Crystal; Case; Functional; Remark; Outward kinetic energy left to the WH4 once it has escaped (estimated after a recoil of 10.82 eV) [eV]; Outward kinetic energy left to the WH4 once it has escaped (estimated after a recoil of 16.89 eV) [eV]
initially adsorbate-free W(110) slab with H added at an areal density of 21.2 nm⁻²; recoil ejection of W from the surface, kick along the outward normal to the W atom, which has 10 W-W and 4 W-H bonds to the surface and lies 1.21 Å below the highest atom, 0.85 nm² cell at 0 K; r2SCAN molecular dynamics; "not checked against measurements; the free atom's calculated spin isn't the real one's"; 0.34; 6.35